crystal	space group	case	theory	density of states within about 0.2 eV of the Fermi level [states/eV per atom]
Hf<sub>2</sub>Se<sub>3</sub>Te<sub>3</sub>Ti	P3m1, No. 156	uniaxial strain ε = +4.5% along [11-20]	r2SCAN+D3(BJ)+SOC	0.216